Computed values

1. Y4Au3Zn(110) surface (P4/mmm), 12.6 Å film: HSE06 density of states N(E) averaged over approximately EF ± 0.2 eV 0.585 states/eV per atom
2. MnCo3(11-20) surface (P-6m2), 3.7 Å film: HSE06 density of states N(E) averaged over approximately EF ± 0.2 eV 0.207 states/eV per atom, near-EF spin polarization 24.49 %
3. ZrTaNb4N6 (P3m1), neutral Ta-on-Zr antisite, 48-atom cell: r2SCAN average outward breathing displacement of the defect's nearest neighbours -0.046 Å, largest host-atom relaxation distance 0.046 Å
4. MgCd2SSe2 (Cmc21): PBEsol aggregate shear-wave velocity VS 1.830 km s⁻¹, θD from elastic constants 206.8 K
5. RhCuAl2 (Fm-3m): HSE06 density of states N(E) averaged over approximately EF ± 0.4 eV 0.306 states/eV per atom
6. Ti3GaC (Pm-3m), neutral Ga interstitial, 40-atom cell: r2SCAN density of states N(E) averaged over approximately EF ± 0.4 eV 0.699 states/eV per atom
7. Zr4NbC4 (I4/m), (001) surface, 4.7 Å film: PBEsol density of states N(E) averaged over approximately EF ± 0.2 eV 0.542 states/eV per atom
8. Sc4GeTe3 (Cmmm): r2SCAN cell parameter a 8.271 Å, unit cell dimension b 11.63 Å, c-axis lattice parameter 4.075 Å